{"formula": "OH-terminated amorphous Al2O3 (7.2 OH nm⁻²)", "case": "reaction iPrOH → OiPr* + H* (by O-H scission; iPrOH = isopropanol), 1.11 nm² surface unit cell", "xc": "HSE06-D3(BJ)//r2SCAN+rVV10", "remark": "not checked against measurements; one patch of a glass that a learned potential made; the product is barely a minimum; the slab has a lower form", "reaction energy (from the separated reactants to the adsorbed products) [eV]": -0.62}
{"formula": "bare, unpassivated (001) surface of the monoclinic polymorph of HfO2", "case": "O atom (in ClMoO2; bonded to Mo) of reacted MoO2Cl2 (split into ClMoO2 (on Hf and O) and Cl (on Hf)), at a coverage of 0.95/nm²", "xc": "r2SCAN ΔSCF on r2SCAN+rVV10 geometries", "remark": "not checked against measurements; the surface is metastable, as it has a lower form; other products may be lower", "core-level O 1s binding-energy shift (relative to O bonded to Mo in gaseous MoO2Cl2) [eV]": -2.02, "initial-state part of the O 1s shift (relative to O bonded to Mo in gaseous MoO2Cl2) [eV]": -0.57, "final-state (screening) part of the O 1s shift (relative to O bonded to Mo in gaseous MoO2Cl2) [eV]": -1.45}
{"formula": "Cl adatom on Ru(0001) precovered with 23.6 B atoms per nm²", "case": "1.02 nm² surface supercell", "xc": "rev-vdW-DF2", "remark": "the surface itself rearranges; the layer has a lower arrangement that the search missed; the search may have missed a lower arrangement of the layer", "shortest bond from adsorbate Cl to surface B [Å]": 1.79}
{"formula": "HCl-covered AlN(10-10) (1.1 HCl/nm², initially bare)", "case": "surface unit cell of 0.93 nm²", "xc": "r2SCAN+rVV10", "mean Bader charge before the modification (surface Al bonded to 1 Cl of the added atoms) [e]": 2.43, "mean Bader charge after the modification (surface Al bonded to 1 Cl of the added atoms) [e]": 2.50, "mean length of the intact back bonds to N before the modification (surface Al bonded to 1 Cl of the added atoms) [Å]": 1.810, "mean length of the intact back bonds to N after the modification (surface Al bonded to 1 Cl of the added atoms) [Å]": 1.887}